DFT results

With HISS, we obtain for a (001) slab of FeRh2Al8 (roughly 11 angstroms thick, using the ordered phase's crystallographic axes, outermost aluminum atoms replaced by gallium) a net spin moment of 0.11 μB/atom. With HSE06 hybrid DFT, we obtain for BaMoF6 in R-3 a net spin moment of 0.25 μB/atom. Calculations on a (010)-oriented surface of Ti3VO8 in Immm (film 9.7 angstroms in thickness) with r2SCAN meta-GGA yield a net spin moment of 0.08 μB/atom. Calculations on Cr3Fe3GeAs2 in P-62m with DFT (PBEsol) yield a net spin moment of 0.53 μB/atom. Calculations on Mn4FeCo3Al4 in I4mm with r2SCAN meta-GGA (remark: doubtful: it relaxed to a cell whose proportions differ from the given one's by over 8%) yield a net spin moment of 0.50 μB/atom. Calculations on SmSF in P4/nmm with HISS yield a net spin moment of 1.67 μB/atom. Calculations on a (010) film of CaIr2B2 (about 9 Å thick, with Gd for the outermost Ca) with DFT (PBEsol) yield a net spin moment of 0.70 μB/atom. With HSE06 hybrid DFT, we obtain for a (110)-oriented surface of CoPt4 in I4/m (film 12.9 angstroms in thickness) a net spin moment of 0.82 μB/atom. Calculations on the (010) surface of Gd2B3C2 in Cmmm (13.6 Å film) with DFT (PBEsol) yield a net spin moment of 2.02 μB/atom. With HSE06 hybrid DFT, we obtain for a (010)-oriented surface of Ni5Si in Pmmn (film 10.9 angstroms in thickness) (remark: doubtful: the cells may be in different spin or electronic states, so their differences needn't come from the stated change) a net spin moment of 0.50 μB/atom. With HSE06 hybrid DFT, we obtain for a (111) slab of Cr2Pt6B (roughly 14 angstroms thick, using the ordered phase's crystallographic axes, outermost chromium atoms replaced by tungsten) a net spin moment of 0.66 μB/atom. With DFT (PBEsol), we obtain for the (110) surface of MgTbNi in Cmcm (10.4 Å film) a net spin moment of 2.03 μB/atom. With HSE06 hybrid DFT, we obtain for FeCo4Ni7 in P-1 a net spin moment of 1.37 μB/atom. Calculations on a (110)-oriented surface of Ti4RuFe3 in P4/mmm (film 6.3 angstroms in thickness) with r2SCAN+rVV10 (remark: doubtful) yield a net spin moment of 0.31 μB/atom. Calculations on a (001)-oriented surface of IrNiO4 in P2/c (film 10.0 angstroms in thickness) with DFT (PBEsol) yield a net spin moment of 0.04 μB/atom. With DFT-LDA, we obtain for MnAlSi in P4/nmm a net spin moment of 0.55 μB/atom. With DFT (PBEsol), we obtain for a (10-10)-oriented surface of Mg2MnNi3 in P6_3/mmc (film 12.7 angstroms in thickness) a net spin moment of 0.64 μB/atom. With DFT (PBEsol), we obtain for a (100) slab of Fe4Pd4Ni5 (roughly 9 angstroms thick, using the ordered phase's crystallographic axes, outermost iron atoms replaced by platinum) a net spin moment of 1.07 μB/atom. With TASK, we obtain for a (11-20)-oriented surface of KGdTe2 in R-3m (film 8.9 angstroms in thickness) a net spin moment of 1.75 μB/atom. With DFT (PBEsol), we obtain for a (110) slab of Ir2Co2NiAl5 (~8 Å slab cut parallel to {101} of the tetragonal parent structure, with Pt occupying the outermost Al sites) a net spin moment of 0.14 μB/atom. Calculations on FeNiSe4 in C2/m with HSEsol yield a net spin moment of 0.37 μB/atom. With HSE03, we obtain for a (100)-oriented surface of Co2Pt in Pnma (film 5.1 angstroms in thickness) (remark: doubtful: the cells may be in different spin or electronic states, so their differences needn't come from the stated change) a net spin moment of 1.55 μB/atom. With HSE06 hybrid DFT, we obtain for FeBi2F8 in C2/m a net spin moment of 0.36 μB/atom. With HSE06 hybrid DFT, we obtain for a (0001)-oriented surface of GdCd3 in P6_3/mmc (film 4.9 angstroms in thickness) a net spin moment of 2.10 μB/atom.